First-principles data

formula & symmetry & experiment & method & result \\
\hline
Rb3GdBr6 & C2, no. 5 & - & r²SCAN & ρ 3.23 g/cc; energy above the lowest-energy combination of other phases 36 meV/atom; cohesion energy 3.48 eV/atom \\
Mn2O3 & Ia-3 & formation enthalpy = -959 kJ/mol (cubic) & r²SCAN & formation enthalpy -2.07 eV/atom \\
Ho8Cr7MoO32 & I222, no. 23 & - & r²SCAN+U & formation enthalpy -2.83 eV/atom \\
Ti2TaC2 & C2/c, no. 15 & - & LDA & magnetic moment 0.00 μB/atom \\